{"formula": "DyZnGa", "sg": "P63/mmc", "xc": "r²SCAN", "minimum Zn–Ga interatomic distance [Å]": 2.51, "minimum Dy–Zn interatomic distance [Å]": 3.10}
{"formula": "CsRbK₂Sb₂O₅", "sg": "Cm, monoclinic", "xc": "r²SCAN", "minimum Sb–O interatomic distance [Å]": 1.91, "minimum K–O interatomic distance [Å]": 2.63, "minimum Rb–O interatomic distance [Å]": 2.87, "minimum Cs–O interatomic distance [Å]": 3.04}
{"formula": "SrNi10P6", "sg": "Pnma", "xc": "r²SCAN", "minimum Ni–P interatomic distance [Å]": 2.16, "minimum Sr–P interatomic distance [Å]": 3.15}
{"formula": "Pb₂MgPuO₆", "sg": "P2₁/c, monoclinic", "xc": "r2SCAN+U", "minimum Pu–O interatomic distance [Å]": 1.97, "minimum Mg–O interatomic distance [Å]": 2.10, "minimum Pb–O interatomic distance [Å]": 2.41}
{"formula": "Ag2AuIrCl8", "sg": "P-1", "xc": "r2SCAN+rVV10", "minimum Ir–Cl interatomic distance [Å]": 2.31, "minimum Au–Cl interatomic distance [Å]": 2.32, "minimum Ag–Cl interatomic distance [Å]": 2.61}
{"formula": "ScCrAl₅", "sg": "P4/mmm, tetragonal", "xc": "r²SCAN", "minimum Cr–Al interatomic distance [Å]": 2.55, "minimum Al–Al interatomic distance [Å]": 2.75, "minimum Sc–Al interatomic distance [Å]": 2.89}
{"formula": "Pd₂Bi", "sg": "I4/mmm, tetragonal", "xc": "r²SCAN", "minimum Pd–Bi interatomic distance [Å]": 2.82}
{"formula": "YCo12B6", "sg": "R-3m", "xc": "r²SCAN", "minimum Co–B interatomic distance [Å]": 2.01, "minimum Y–B interatomic distance [Å]": 3.00}